Simulation summary

r2SCAN+rVV10 with HSE06 band edges gives tellurium-site selenium in rhombohedral Sb2Te3 in No. 166 (site 3a, first shell 6 × Sb at 3.17 Å on average, in the dopant's best-case growth limit, with Se at -0.54 eV and Te at -0.22 eV versus their elemental reference phases) (remark: an unsure finite-size correction; not checked against measurements) a formation energy at the VBM for charge state 0 of 0.12 eV and an E_form (E_F at midgap) of 0.12 eV.
r2SCAN predicts that a complex of a nitrogen vacancy and gallium-site calcium in wurtzite GaN in No. 186 (lowest-energy configuration for each charge state) (remark: not checked against measurements) has a (+/0) defect level above the top of the valence band of 0.34 eV, a pressure dependence of the (+1/0) level above E_V, d(E_T − E_V)/dP of -27 meV/GPa and a pressure coefficient of E_C − ε(+1/0) of 63 meV/GPa.